As measured, bulk LiInTe2 (chalcopyrite, I-42d) has a band gap of 1.46 eV. HSE06@PBE predicts that the (110) facet of chalcopyrite LiInTe2 (4.6 Å thick film) has a computed band-gap energy of 2.37 eV.
HSE predicts that Ti substituting for Sc in ScGeBiTe4 (R3m) (1 in 4) (remark: doubtful) has a computed largest energy gap near the Fermi level of 0.435 eV.
PBE+D3(BJ) predicts that MoReS4 (Pmmn) has an atomic volume of 17.0 A^3/atom.
GGA-PBEsol gives a neutral V_Ca center in cubic CaTiO3 (Pm-3m) (40-atom supercell, referenced to the pure elements) a formation energy of 8.08 eV.
DFT-LDA gives a neutral V_Se center in ordered PbS0.5Se0.5 (R-3m) (28-atom supercell, referenced to the pure elements) (remark: doubtful) a formation energy of 2.25 eV.
HSE predicts that a Se_Br center in a sheet of AuBr (1 out of 18) has a conduction band minimum below the vacuum level of 5.26 eV.
GGA-PBEsol predicts that the (001) facet of MoCrSi2 (P21) (4.7 Å thick film) has a surface energy σ of 2.44 J m-2.
GGA-PBEsol predicts that a (001) slab of NbC (around 11 angstroms thick, outermost niobium swapped out for hafnium) has a density of states within about 0.2 eV of the Fermi energy of 0.308 states/eV per atom.